Formula & Symmetry & System & Functional & Remark & Result \\
\hline
zinc-blende GaP & - & pair made of an interstitial H atom and a Ga vacancy, charge -2, atom: P with 3 Ga at 2.31 to 2.32 Å, 2.2 Å from the defect & r²SCAN ΔSCF & such values missed their lab check, which had only other elements; one k-point can split like atoms by about 0.3 eV & P 2p core-level binding energy shift from the defect-free crystal -1.38 eV; initial-state contribution to the P 2p core-level shift relative to the perfect crystal -1.39 eV; final-state contribution to the P 2p core-level shift relative to the perfect crystal 0.01 eV \\
α-quartz GeO$_{2}$ & #152 & pair made of an O vacancy and P on the Ge site, charge -1, atom: P with 4 O at 1.48 to 1.59 Å, part of the defect & PBEsol ΔSCF on r²SCAN geometries & such values missed their lab check, which had only other elements & P 2p binding energy minus that of phosphorus substituting for germanium in charge state +1 -2.11 eV \\
zinc-blende InP & #216 & pair made of a P antisite on the In site and Mg on the In site, charge +1, atom: P with 4 P at 2.21 to 2.25 Å, part of the defect & PBEsol ΔSCF on r²SCAN geometries & such values missed their lab check, which had only other elements; one k-point can split like atoms by about 0.3 eV & P 2p core-level binding energy shift from the defect-free crystal 3.15 eV \\